Simulation summary

Calculations on Au₂InGaTe₄ [P1] with TM (remark: doubtful: the gap is so narrow that the bands may be inverted) yield a mh* (harmonic average over directions) of 0.682 m_e.
With PBEsol, we obtain for BaSrAgBi [F4̄3m] (pressurized to 4 GPa) (remark: without LO-TO splitting) a highest optical phonon frequency at Γ of 114 1/cm.